DFT results

crystal	space group	case	method	cell parameter a [Å]	lattice parameter c [Å]	mean dopant–neighbour distance over the 4 closest atoms [Å]	volumetric strain based on volume per atom [%]
trigonal In2AlN3	P3m1	N-site C (site 1 of 6), 1 out of 18	PBE	3.437	16.78	2.138	0.749